DFT results

Within r²SCAN ΔSCF on r²SCAN+rVV10 geometries, a Mg atom (bonded to 3 O of the surface) of the adsorbed product of the step O-H* + O-Mg(C5H5)* → (O)2Mg* + CpH (earlier: MgCp2 binds at O-H and loses Cp as CpH) on hydroxylated α-Al2O3(0001) (15.3 bridging OH/nm²) (surface coverage 0.73 nm⁻²) (remark: its lab check passed, but had no case like this; its calibration, in a metal, may not carry over; the product may have lower forms) is found to have a binding energy E_b of the magnesium 2p3/2 level with respect to the vacuum level of the surface without adsorbates (calibrated to one measured line) of 53.96 eV.